DFT results

Formula & Symmetry & Theory & Atomic volume [A^3/atom] \\
\hline
CsZnPS4 & I222 & r2SCAN+rVV10 & 29.2 \\